Calculated properties

## disordered RuO2 layer on Ru(0001), with 3.8 OH per nm² (a model of ruthenium's native oxide) versus amorphous SiO2 with 4.1 OH per nm², initial uptake of tricarbonyl(trimethylenemethane)ruthenium after the inhibitor acetic acid (100 Pa; a full layer wherever it stays), precursor at 10 Pa
transition-state theory on rev-vdW-DF2//r2SCAN+rVV10 (no better than guessing on published processes) results
remark: this method missed its lab check on sticking probabilities; first steps on ideal surfaces, not a film's selectivity; one patch of a glass that a learned potential made; the limits are for a further step that takes 1 s or no time; the reference surface relaxed to a lower form; the slab has a lower form; this approach missed its lab check on selectivity; uptake on SiO2 may be too high; uptake on oxidised Ru is rough
lower-bound estimate of the decadic logarithm of the uptake-rate ratio of oxidised Ru to SiO2 at 150 °C: 1.1
upper limit of log10 of the uptake rate on oxidised Ru over that on SiO2 at 150 °C: 2.4